First-principles data

We ran anisotropic Eliashberg theory in r²SCAN on NaCl-type aluminium phosphide (spin-orbit: if heavy) and found that its superconducting transition temperature from anisotropic Eliashberg theory in r2SCAN, including any correction for spin-orbit coupling is 11.3 K.